With scalar-relativistic MP2, we obtain for an isolated pair of neutral K and Ge atoms (lowest electronic state found, relative to the separate atoms) (remark: not checked against measurements) an interaction energy (0.2 Å apart) of 11247.0 eV, an interaction energy (0.25 Å apart) of 6870.9 eV, an interaction energy (0.3 Å apart) of 4441.4 eV, an interaction energy (0.35 Å apart) of 3031.5 eV, an interaction energy (0.4 Å apart) of 2169.9 eV and an interaction energy (0.45 Å apart) of 1596.2 eV.

With harmonic transition-state theory on rev-vdW-DF2, we obtain for the reaction Mo(N(CH3)2)4(NH)* → Mo(N(CH3)2)4* + NH* on Mo/N-terminated β-Mo2N(001) (remark: this method missed its lab check on barriers) a log10 of the forward rate constant in s⁻¹ (200 °C) of 0.8, a log10 of the forward rate constant in s⁻¹ (300 °C) of 2.9, a log10 of the forward rate constant in s⁻¹ (400 °C) of 4.4 and a log10 of the backward rate constant in s⁻¹ (300 °C, per site at unit coverages) of 4.7.

With r2SCAN on rescaled RPBE geometries, we obtain for N trapped at a vacancy in Ni (nickel) (space group Fm3̄m, #225) (FM order, CN(N–Ni) = 5, incl. E_f(vacancy), N₂(g) reference) (remark: not checked against measurements; this functional tends to overestimate metals' moments) a solution energy (without zero-point energy) of 2.16 eV and a solution energy (with zero-point energy from RPBE) of 2.18 eV.

With ωB97M-V//ωB97X-D3(BJ), we obtain for the electron-induced dipolar dissociation of gaseous SnH(OH)₂ into H⁻ and Sn(OH)₂⁺ (remark: not checked against measurements) a thermochemical threshold energy at 0 K of 9.62 eV.

Calculations on Na migration by the interstitial mechanism in wurtzite ZnO (space group P63mc) (path: the lowest for long-range travel within one plane, charge +1) with DFT-HSE06 (remark: a rival form or path lies close; not checked against measurements) yield a migration volume (positive if pressure raises the barrier) of 5.5 Å³, a slope of the migration barrier with tensile biaxial strain in the (001) plane of 76 meV/%, a slope of the migration barrier with tensile strain under uniaxial stress along [100] (minimum over orientations) of 21 meV/% and a slope of the migration barrier with tensile strain under uniaxial stress along [100] (maximum over orientations) of 22 meV/%.

With RPBE + defect scattering theory, we obtain for Cl on Al's site in Al3Ta (space group I4/mmm) (the 2b Al site, D022 structure) (remark: not checked against measurements; only the initial slope, as a whole at.% may add far less; spin-orbit coupling would change it) a residual resistivity in the dilute limit (averaged over directions) of 147 μΩ cm per at.%.

With ωB97M-V//ωB97X-D3(BJ), we obtain for gaseous ZrBr⁺ (cation of: zirconium monobromide) a ground-state spin multiplicity of 3.

Calculations on the reaction Cl(g) → Cl(surface) on bare Pd(110) following chlorine adsorption, 7.0 × 10¹⁴ cm⁻² Cl added (periodic surface cell, 0.86 nm² in area) with RPBE//r2SCAN+rVV10 (remark: r2SCAN+rVV10 missed its lab check; its electronic state is in doubt; r2SCAN+rVV10's magnetism here may be an artefact) yield a mean reaction energy (from zero up to this coverage) of -2.51 eV.